Simulation summary

According to LAK on r²SCAN geometries, a Ga atom (bonded to 4 O; 3.71 Å from the defect) at interstitial H (charge -1; as H on metal; nearest metals Ga at 1.7 Å, Zn at 1.8 Å, Ga at 2.5 Å, In at 2.9 Å and In at 3.2 Å) in amorphous InGaZnO4 (cooled at 3 K/ps) (remark: such values missed their lab check; a learned potential made the glass; usually not the lowest form at this charge; the sign means little, as η is near 1) has a quadrupole coupling C_Q of ⁷¹Ga of 13.3 MHz.
At the r2SCAN level, interstitial F in diamond cubic Si (Fd-3m) (in its lowest form at each charge) shows a relaxation volume (charge -1, Fermi level at the valence band top) of 5.7 Å³, a relaxation volume (charge -1, Fermi level at the conduction band bottom) of 8.6 Å³, a slope of the formation energy with tensile biaxial strain in the (001) plane (charge -1, Fermi level at the valence band top) of -44 meV/% and a slope of the formation energy with tensile strain under uniaxial stress along [110] (charge -1, Fermi level at the valence band top) of -21 meV/%.
According to r²SCAN+rVV10, N2H4(ads) on dehydrated amorphous SiO2, 1.4 free OH per 100 Å², strained Si exposed (coverage 0.69 per nm², intact) (remark: one small patch, and a learned potential made the glass; the surface is metastable, as it has a lower form) has a net Bader charge on the adsorbate of 0.07 e and a vacuum level shift on adsorption of -0.71 eV.
According to rev-vdW-DF2, the reaction cyclo[C(CHCH3)CHCHCHCHCH]* + O* → cyclo[C(CHCH2)CHCHCHCHCH]* + OH* on Ru(0001) has a C-H distance in the transition state (breaking bond) of 1.49 Å, a H-O distance in the transition state (forming bond) of 1.24 Å, a magnitude of the transition state's imaginary frequency (rigid slab) of 1396 cm-1, a net Bader charge on the adsorbate in the transition state of -1.22 e and a zero-point correction to the forward barrier of -0.14 eV.
According to DD-PBE0 on HSE06 geometries, interstitial Mo in monoclinic HfO2 (P21/c) (charge +1, spin 1/2, about C1 symmetry, nucleus: O with 4 Hf at 2.14 to 2.36 Å, 2.82 Å from the atom with the most spin) has an isotropic ¹⁷O hyperfine coupling a of -25.6 MHz, an axial ¹⁷O hyperfine coupling b (A∥ = a + 2b) of -5.91 MHz, a quadrupole coupling eQVzz/h of ¹⁷O of 0.64 MHz and a net spin on the atom (in its Voronoi cell) of 0.050 electrons.